Simulation summary

Task: estimate the DFT (PBEsol) result for CsPo in No. 55 ((001) plane strained biaxially by +3%).
Answer: harmonic average of the effective mass of holes over crystal directions 0.475 m_e, strain energy per atom 4.027 meV atom⁻¹ and average in-plane normal stress (+ tensile, − compressive) 0.490 GPa